* CH2CH(CH)O* → CH2CH(C)O* + H* on Mo(321): rev-vdW-DF2 (remark: not checked against measurements) reaction energy E_rxn, non-interacting separate adsorbates -0.68 eV
* CH3CHOH* → CH3CHO* + H* on Rh(111): r2SCAN+rVV10//rev-vdW-DF2 (remark: not checked against measurements; the slab's lower magnetic state isn't used) reaction energy E_rxn, non-interacting separate adsorbates -0.34 eV
* unmodified (001) face of monoclinic-phase HfO2, etch step HBr(g) → Br (on 2 Hf) + H (on 1 O) (HBr splitting its H-Br bond, starting over Hf and O), cell area 1.06 nm²: r2SCAN+rVV10 (remark: not checked against measurements; the surface is metastable, as it has a lower form) reaction energy with the separated reactants as the zero of energy -1.66 eV
* dissociation NiCl* → Ni* + Cl* on Ni/Si-terminated NiSi(111): optB88-vdW//rev-vdW-DF2 (remark: this method puts whole depositions too far uphill) reaction energy E_rxn, non-interacting separate adsorbates -0.19 eV
* CH3CH2CHC* → CH3CHCHC* + H* on the Si-terminated tetragonal WSi2(112) surface: rev-vdW-DF2 (remark: not checked against measurements) reaction energy E_rxn, non-interacting separate adsorbates -0.65 eV
* Ta(CH3)4Cl(ads) → Ta(CH3)3Cl(ads) + CH3(ads) on Al3Ta(110) with Al termination: r2SCAN+rVV10//rev-vdW-DF2 (remark: this method puts whole depositions too far uphill) reaction energy E_rxn, non-interacting separate adsorbates -0.79 eV
* Cu(C2H5)* → Cu* + C2H5* on the Cu(111) surface: RPBE//rev-vdW-DF2 (remark: this method puts whole depositions too far uphill) reaction energy E_rxn, non-interacting separate adsorbates 0.61 eV
* CH3C(CH)CHC(CH2)CH3* → CH3C(C)CHC(CH2)CH3* + H* on Ru(0001): r2SCAN+rVV10//rev-vdW-DF2 (remark: not checked against measurements) reaction energy E_rxn, non-interacting separate adsorbates -0.47 eV
* amorphous SiO2 with 4.1 OH per nm², reaction OH* + Hhfac → hfac* + H2O (Hhfac = hexafluoroacetylacetone (enol)), 1.45 nm² cell: r2SCAN+rVV10 (remark: not checked against measurements; one patch of a glass that a learned potential made; the slab has a lower form) ΔE, separated reactants → adsorbed products -0.39 eV, net reaction energy with reactants and products at infinite separation 0.00 eV, E_des of the gaseous product 0.39 eV
* reaction Ir(EtCp)(cod)* → Ir(cyclo[CCH2CH2CHCHCH2CH2CH])(EtCp)* + H* on Ir(111), cod: 1,5-cyclooctadiene: rev-vdW-DF2 (remark: this method puts whole depositions too far uphill) reaction energy E_rxn, non-interacting separate adsorbates -2.60 eV
* amorphous WO3 with 4.1 OH/nm² (model of the native oxide on W), reaction MoCp2H2 → MoH(C5H5)2* + H* (MoCp2H2 = bis(cyclopentadienyl)dihydridomolybdenum), supercell area of 1.46 nm²: optB88-vdW//r2SCAN+rVV10 (remark: not checked against measurements; one patch of a glass that a learned potential made) ΔE, separated reactants → adsorbed products -0.78 eV
* surface reaction cyclo[CH(SiCl)CHCHCHCH](ads) → Cp(ads) + SiCl(ads) on Si-terminated C49-TiSi2(021) (a < c < b setting): optB88-vdW//rev-vdW-DF2 (remark: not checked against measurements) reaction energy E_rxn, non-interacting separate adsorbates -0.01 eV
* (111) face of TiN with a complete NH adlayer in the bulk-continuation nitrogen sites, reaction N-H* + HfCl4 → N-HfCl3* + HCl, supercell area of 0.93 nm²: RPBE//r2SCAN+rVV10 (remark: not checked against measurements) ΔE, separated reactants → adsorbed products 0.01 eV, net reaction energy with reactants and products at infinite separation 0.05 eV, E_des of the gaseous product 0.05 eV
* amorphous Al2O3 with 7.2×10¹⁴ OH/cm², reaction B2H6 → B2H6* (in which its B-H bond parts), supercell area of 1.11 nm²: ωB97M-V//r2SCAN+rVV10 (remark: not checked against measurements; one patch of a glass that a learned potential made; other bonds change too; the slab has a lower form) ΔE, separated reactants → adsorbed products -0.94 eV
* clean Pt(111), reaction RuCpEt(CO)2 → Ru(C5H5)(CO)2* + Et* (RuCpEt(CO)2 = dicarbonyl(cyclopentadienyl)(ethyl)ruthenium), supercell area of 1.07 nm²: rev-vdW-DF2//r2SCAN+rVV10 (remark: not checked against measurements; its electronic state is in doubt) ΔE, separated reactants → adsorbed products -3.11 eV
* the reaction Si2Cl6* → 2 SiCl3* on Si-terminated Mo5Si3(110): RPBE//rev-vdW-DF2 (remark: not checked against measurements) reaction energy E_rxn, non-interacting separate adsorbates -0.77 eV